At the GGA-PBEsol level, wurtzite ZnO with Cd on 25% of the cation sites ((0001) film at +1% biaxial strain, one quasi-random Zn36Cd12O48 cell) (remark: not checked against measurements; the gap is narrow, which makes responses unsure) shows a longitudinal sound speed along c at open circuit of 5.53 km/s.

According to r²SCAN, the metal atom (of those within 4 Å) whose 1s level changes most at interstitial H (charge +1) in non-crystalline In–Ga–Zn oxide with [In]:[Ga]:[Zn] = 2:2:1 (remark: such values missed their lab check, which had only other elements; a learned potential made the glass; some sites include a lasting rearrangement of the glass) has a size of the quadrupole coupling C_Q of ¹¹⁵In (mean over 11 sites where that is In) of 242 MHz, a size of the quadrupole coupling C_Q of ¹¹⁵In (lowest of 11 sites where that is In) of 112 MHz, a size of the quadrupole coupling C_Q of ¹¹⁵In (highest of 11 sites where that is In) of 373 MHz, a scatter (1σ) of the size of the quadrupole coupling C_Q of ¹¹⁵In (over 11 sites where that is In) of 94 MHz, a size of the quadrupole coupling C_Q of ¹¹⁵In (mean over the 7 sites where it's bonded to 5 O) of 248 MHz and a size of the quadrupole coupling C_Q of ¹¹⁵In (mean over the 4 sites where it's bonded to 6 O) of 231 MHz.